At the DD-RSH-CAM with spin-orbit coupling level, Y3BiO6 in Ia-3 shows a calculated band gap of 4.10 eV.
At the r2SCAN level, Ag3CrGe12Te16 in R3m shows a shear modulus of 19 GPa and a Young's modulus of 48 GPa.
According to r2SCAN, CaNiSi in P4/nmm has a volume of 18.4 Å³ per atom.
At the r2SCAN+rVV10 level, Mg₈Hg₃TcTe₁₂ in P1 shows a volume of 33.7 Å³ per atom.
At the r2SCAN+rVV10 level, Ba₄Be₃SiO₆N₂ in C2 shows a shear modulus of 38 GPa and a Young's modulus of 101 GPa.
At the r2SCAN+U level, Ga5Cr7O17 in Cmcm shows a volume of 11.9 Å³ per atom.
At the LDA level, Pd₅Se₄ in I4/m shows a volume of 17.1 Å³ per atom.
At the r2SCAN+rVV10 level, KGaSe2 in I-4m2 shows a net magnetic moment of 0.00 μB per atom.